First-principles data

Compound & Space group & Theory & Magnetisation [T] \\
\hline
BaPu₂O₄ & Fd3̄m & r2SCAN+U & 0.86 \\